{"formula": "Eu2Rh2Al8SiGe3", "sg": "I4mm", "xc": "r2SCAN", "remark": "doubtful: it includes the strain energy of another functional's geometry", "E_f [eV/atom]": -0.66}